DFT results

the gas-phase reaction B2H6 → 2 BH3
functional: RPBE//PBE0-D3(BJ)
remark: not checked against measurements
ΔH_298 of dissociation: 166.8 kJ mol⁻¹

otherwise H-covered Si(001)-2×1 with rebonded SB steps, reaction H2O(g) → OH* + H* (dissociative adsorption) at the two atoms of the upper terrace's last dimer (bare Si and bare Si), 4.73 nm² cell
functional: r2SCAN+rVV10
transition-state interatomic distance of the O–Si bond made in the reaction: 1.84 Å
transition-state interatomic distance of the H–Si bond made in the reaction: 1.96 Å
TS bond length of the O–H bond that is cleaved: 1.19 Å
lower bound on the imaginary frequency of the transition state: 1127 1/cm